Compound & Symmetry & System & Functional & Remark & Result \\
\hline
Al3 Ga1 O8 Zn2 & Cm, #8 & uniaxial [001] strain of -3% & SevenNet-l3i5 (machine-learned potential) & - & strain energy per atom 4.454 meV/atom; uniaxial stress σ (positive in tension) -4.636 GPa \\
Al2 Ga3 In1 N6 & Cm, #8 & (001)-plane biaxial strain: -0.75% & SevenNet-0 (machine-learned potential) & - & strain energy per atom 1.612 meV/atom; direction-averaged in-plane stress σ$_{ip}$ (positive for tension) -2.889 GPa \\
Ir1 Li2 O3 & C2/m, #12 & uniaxial [001] strain of +2% & SevenNet-0 (machine-learned potential) & - & strain energy per atom 0.736 meV/atom; uniaxial stress σ (positive in tension) 0.892 GPa \\
Al1 Ba1 H1 Si1 & P3m1, #156 & +3% biaxial strain in (10$\bar{1}$0), no Poisson relaxation & DFT (PBE) & - & strain energy per atom 12.29 meV/atom; direction-averaged in-plane stress σ$_{ip}$ (positive for tension) 3.071 GPa \\
Hf2 Se6 Ti1 & - & sheet, uniaxial strain of +1% parallel to the shortest primitive vector & r2SCAN meta-GGA & - & strain energy per atom 0.797 meV/atom; σ$_{2D}$ (uniaxial, tensile positive) 0.712 N/m \\
TaNbSe2S2I4 & - & sheet, +0.75% uniaxial strain in its plane, at right angles to a shortest lattice vector & DFT (PBEsol) & - & strain energy per atom 0.212 meV/atom; σ$_{2D}$ (uniaxial, tensile positive) 0.305 N/m \\
Al1 N4 Sc3 & R$\bar{3}$m, #166 & (10$\bar{1}$0)-plane biaxial strain: -0.75% & DFT (PBEsol) & - & strain energy per atom 2.036 meV/atom; direction-averaged in-plane stress σ$_{ip}$ (positive for tension) -3.857 GPa \\
Fe2 In1 O4 & R$\bar{3}$m, #166 & (0001)-plane biaxial strain: +1.5% & PET-OMat-S (machine-learned potential) & - & strain energy per atom 4.344 meV/atom; direction-averaged in-plane stress σ$_{ip}$ (positive for tension) 3.682 GPa \\
Ge1 O7 Sn1 Y2 & Cm, #8 & (010)-plane biaxial strain: -1.5% & LAK & doubtful: it includes the strain energy of another functional's geometry & strain energy per atom 3.980 meV/atom \\
Sr1 Tl1 & Pm$\bar{3}$m, #221 & (001)-plane biaxial strain: +2.4% & DFT (PBEsol) & doubtful & strain energy per atom 6.802 meV/atom \\
Ge5 N8 Si1 & Pm, #6 & +2% biaxial strain in (100), no Poisson relaxation & DFT (PBEsol) & - & strain energy per atom 13.41 meV/atom; direction-averaged in-plane stress σ$_{ip}$ (positive for tension) 8.550 GPa \\
O3-NaRhO$_{2}$ & - & (0001)-plane biaxial strain: -3% & MACE-MPA-0+D3(BJ) (machine-learned potential) & - & strain energy per atom 17.16 meV/atom; direction-averaged in-plane stress σ$_{ip}$ (positive for tension) -8.334 GPa \\
Al3 As2 Ga1 P2 & Pm, #6 & uniaxially strained by +2.4% along [001], zero transverse strain & PET-OMAD-S (machine-learned potential) & - & strain energy per atom 5.077 meV/atom; uniaxial stress σ (positive in tension) 3.102 GPa \\
Fe1 Se1 & - & sheet, both in-plane lattice constants changed by +0.8% & PET-OMat-S (machine-learned potential) & - & strain energy per atom 0.849 meV/atom; average in-plane stress (tensile positive) 0.487 N/m \\
GaScO3 & R3c & +1.6% uniaxial strain along [11-20] & PET-OMAD-S (machine-learned potential) & - & strain energy per atom 1.777 meV/atom; uniaxial stress σ (positive in tension) 3.403 GPa \\
Al1 O6 Y3 & R3, #146 & uniaxial [11$\bar{2}$0] strain of -1.2% & DFT (PBEsol) & - & strain energy per atom 1.120 meV/atom; uniaxial stress σ (positive in tension) -2.303 GPa \\
Ca3Pb & Pm-3m & +2% biaxial strain in the (110) plane, other dimensions held & PET-OMat-S (machine-learned potential) & - & strain energy per atom 4.898 meV/atom; direction-averaged in-plane stress σ$_{ip}$ (positive for tension) 1.127 GPa \\
Cd2 Se1 Te2 Zn1 & P3m1, #156 & (10$\bar{1}$0)-plane biaxial strain: -0.8% & DFT (PBEsol) & - & strain energy per atom 1.009 meV/atom; direction-averaged in-plane stress σ$_{ip}$ (positive for tension) -0.583 GPa \\
TaWMoS6 & - & sheet, +2.4% biaxial strain in its plane & PET-OMAD-S (machine-learned potential) & - & strain energy per atom 16.13 meV/atom; average in-plane stress (tensile positive) 3.508 N/m \\
Al1 Ga1 N2 & P3m1, #156 & (11$\bar{2}$0)-plane biaxial strain: +1% & SevenNet-0 (machine-learned potential) & - & strain energy per atom 2.405 meV/atom; direction-averaged in-plane stress σ$_{ip}$ (positive for tension) 3.443 GPa \\
ε-Ag$_{3}$Sn & - & uniaxial [100] strain of +2.25% & PET-OMat-S (machine-learned potential) & - & strain energy per atom 1.396 meV/atom; uniaxial stress σ (positive in tension) 0.971 GPa \\
W & Im$\bar{3}$m, #229 & (110)-plane biaxial strain: -1.5% & EAM (force field) & - & strain energy per atom 13.82 meV/atom; direction-averaged in-plane stress σ$_{ip}$ (positive for tension) -11.07 GPa \\
Al3 Cu1 Pt1 & P3m1, #156 & (0001)-plane biaxial strain: +2% & r2SCAN meta-GGA & doubtful & strain energy per atom 10.87 meV/atom \\
1T-SnSe$_{2}$ & P$\bar{3}$m1, #164 & uniaxial [1$\bar{1}$00] strain of -1% & rev-vdW-DF2 & - & strain energy per atom 0.693 meV/atom; uniaxial stress σ (positive in tension) -0.827 GPa \\